Calculated properties

When L12 MnNi3 ((111)-plane biaxial strain: +1%) is calculated with r2SCAN meta-GGA, the density of states at the Fermi energy is 0.423 states/eV per atom, the average band velocity magnitude at E_F is 4.602 10⁵ m/s, the spin polarisation near the Fermi level is -26.06 % and the largest local magnetic moment (spin contribution) is 3.491 μB. In experiments on unstrained MnNi3 (Pm-3m), the ordered moment is 3.18 μB (powder, for Mn, ordered, W = 0.905, neutron diffraction).
When B2 NiMn (Pm-3m) is calculated with r2SCAN meta-GGA, the density of states at the Fermi energy is 0.512 states/eV per atom, the average band velocity magnitude at E_F is 4.633 10⁵ m/s, the spin polarisation near the Fermi level is -42.89 % and the largest local magnetic moment (spin contribution) is 3.841 μB.
We ran r²SCAN+rVV10 on rhombohedral LaBiFe2O6 (R3) and found that its density of states at the Fermi energy is 0.476 states/eV per atom, its spin polarisation near the Fermi level is -100 % and its largest local magnetic moment (spin contribution) is 3.864 μB.
When monoclinic NaScBi2As2 (Pm) (using the NaScBi2Sb2 cell parameters) is calculated with DFT (PBEsol) (remark: doubtful), the density of states at the Fermi energy is 0.556 states/eV per atom.